compound; symmetry; case; observed; method; remark; calculated bandgap [eV]
orthorhombic FeP₃O₇; C222₁, orthorhombic; -; -; DFT-PBEsol; "not the ground state; doubtful"; 0.00
monoclinic W-Co-Ni-Rh compound W₂Co₂NiRh; C2, monoclinic; -; -; optB88-vdW; -; 0.00
monoclinic C₂₀H₁₂F₂N₄O₄; C2/c, monoclinic; +1.5% biaxial strain in the (100) plane, other dimensions held; -; RS-DDH; -; 3.76
hexagonal Sr-Ag-Ga compound SrAg₃Ga₂; P6/mmm, hexagonal; -; -; MS2; -; 0.00
orthorhombic strontium platinum oxide Sr₂PtO₄; Cmmm, orthorhombic; -; -; DFT-r2SCAN; -; 1.16
monoclinic Ti₂TeSe₆; C2/m, monoclinic; -; -; DFT-HSE06; -; 0.46
tetragonal Ca-Cd-Sn compound Ca₅Cd₄Sn; P4/mmm, tetragonal; on the lattice of Ca5In4Sn; -; DFT-HSE06; -; 0.00
monoclinic SbAsTe₃; P2₁/m, monoclinic; on the lattice of BiAsTe3; -; optB88-vdW; -; 0.27
baddeleyite-type TiO2; P21/c; -; TiO2 (anatase, I41/amd): band gap 3.2 eV (bulk value); rev-vdW-DF2; -; 2.38
monoclinic SiSSe; Pm, monoclinic; -; -; DD-RSH-CAM; -; 2.34
monoclinic AgCdSbSe₂; P2₁/m, monoclinic; -; -; DFT-PBEsol; -; 0.00
triclinic C₆H₁₂N₂S₄; P1̄, triclinic; at 1 GPa; -; rVV10; -; 0.36
monoclinic RuAg₂O₂F₄; C2/m, monoclinic; -2% biaxial strain in the (010) plane; -; DFT-HSE06; -; 1.98
tetragonal Sr₃NiN₂O; P4/mmm, tetragonal; +0.75% biaxial strain in the (001) plane; -; DFT-HSE06; -; 2.55
GeSc₂Se₄; -; ultrathin sheet; -; HSE12s; -; 0.45
orthorhombic Nb-Pd compound NbPd₂; Immm, orthorhombic; at 12 GPa; -; DFT-PBEsol; -; 0.00
tetragonal U₃Si₂C₂; I4/mmm, tetragonal; -; -; HISS; doubtful: it relaxed to a cell whose proportions differ from the given one's by over 8%; 0.00
rhombohedral Mg₂Zn₂STe₃; R3m, rhombohedral; -; -; GAM; -; 0.61
cubic lithium barium bismuth oxide LiBa₄Bi₃O₁₂; Im3̄m, cubic; on the lattice of LiBa4Ta3O12; -; DD-r²SCANH; -; 2.90
orthorhombic NaB₆C; Amm2, orthorhombic; +3% biaxial strain in the (001) plane, other dimensions held; -; rSCAN; -; 1.66
chalcopyrite CdGeAs₂; -; at 2 GPa; CdGeAs2 (I-42d) at ambient pressure: band gap 0.53 eV (0 K); GW (G₀W₀@HSE06); -; 0.83
rhombohedral Ga₄AlN₂As₃; R3m, rhombohedral; -; -; r²SCAN+D3(BJ); -; 0.00
trigonal francium potassium sodium arsenide FrKNaAs; P3̄m1, trigonal; -; -; DFT-PBEsol; -; 0.00
tetragonal barium indium bismuth oxide Ba₂InBiO₆; P4/mmm, tetragonal; P4/mmm order with 67% unlike pairs; -; DFT-HSE06; -; 0.40
tetragonal ordered Ta₀.₅Nb₀.₅Au₄; P4/m, tetragonal; -; -; r²SCAN+SOC; -; 0.00
orthorhombic Se; C222₁, orthorhombic; -1% uniaxial strain along [010]; unstrained Se (trigonal): band gap 1.8 eV (300 K, direct); HSE12; -; 1.89
BeCuGaSe3; Cc; -0.5% biaxial strain in the (001) plane; -; DFT-r2SCAN; -; 1.37
cubic Mg-Ti-Fe compound MgTiFe₄; F4̄3m, cubic; -; -; DFT-PBEsol; doubtful; 0.00
tetragonal ordered Cd₀.₂Zn₀.₈O; I4/mmm, tetragonal; -1% biaxial strain in the (001) plane; -; DFT-HSE06; -; 1.29
tetragonal Np-Ni-In compound Np₂Ni₂In; P4/mbm, tetragonal; -; -; PBEsol+SOC; not the ground state; 0.00
triclinic CaAsP₂; P1̄, triclinic; -; -; GW (G₀W₀@r²SCAN); -; 1.18
monoclinic Au-Ag-Pd-Sn compound Au₂AgPd₇Sn₂; Cm, monoclinic; -; -; DFT-HSE06; -; 0.00